Calculated properties

Hf3TiSe6Te2 [P2/m], neutral Se vacancy (V(Se)) (next to 2 Hf and 1 Ti), 24-atom cell, chemical potentials of the pure elements by PET-OMat-S (machine-learned potential) (remark: doubtful: it includes the strain energy of another functional's geometry) → ΔEf 2.95 eV
Sr3RhN3 [P63/m], neutral Sr interstitial, 28-atom cell, from the pure elements by hybrid DFT (HSE06) (remark: doubtful: it includes the strain energy of another functional's geometry) → ΔEf 1.98 eV
ZrTi2Sn2S10 [P3m1], neutral O interstitial, 45-atom cell, from the pure elements by HSE06+D3(BJ) (remark: doubtful: it includes the strain energy of another functional's geometry) → ΔEf -0.87 eV
VNi [P4/nmm], neutral Ni-on-V antisite, 32-atom cell, Ni-rich by PET-OMat-S (machine-learned potential) → ΔEf 0.42 eV
ordered PtS0.8Se1.2 [P-3m1], neutral Pt vacancy (V(Pt)) (site 3 of 3), 60-atom cell, chemical potentials of the pure elements by HSE06+D3(BJ) (remark: doubtful: it includes the strain energy of another functional's geometry) → ΔEf 5.33 eV
NaZnP [P63/mmc], neutral Kr at an interstitial site (Kr(i)), 24-atom cell, chemical potentials of the pure elements by hybrid DFT (HSE06) (remark: doubtful: it includes the strain energy of another functional's geometry) → ΔEf 3.12 eV
Ra2CaSeO6 [Fm-3m], neutral O vacancy, 40-atom cell, from the pure elements by hybrid DFT (HSE06) (remark: doubtful: it includes the strain energy of another functional's geometry) → ΔEf 3.04 eV
TiWPt2Si4 [P4/mmm], neutral Ti-on-Pt antisite (next to 2 Pt, 8 Si and 4 W), 32-atom cell, from the pure elements by DFT (r2SCAN) → ΔEf 0.87 eV
tetragonal antiperovskite Li2HOCl, neutral Li vacancy (V(Li)), 40-atom cell, chemical potentials of the pure elements by HSE06+D3(BJ) (remark: doubtful: it includes the strain energy of another functional's geometry) → ΔEf 5.79 eV
Ta5NbW6 [Immm], neutral W vacancy (V(W)) (next to 1 Nb and 7 Ta), 24-atom cell, chemical potentials of the pure elements by DFT (r2SCAN) → ΔEf 3.38 eV
ScGeSbTe4 [P1], neutral Te vacancy (V(Te)) (next to 1 Ge, 1 Sb and 2 Sc), 28-atom cell, chemical potentials of the pure elements by DFT (LDA) (remark: doubtful: it includes the strain energy of another functional's geometry) → ΔEf 1.59 eV
Ti2Mo2C3 [R-3m], neutral Ti vacancy, 28-atom cell, from the pure elements by r²SCAN+D3(BJ)-ATM → ΔEf 7.53 eV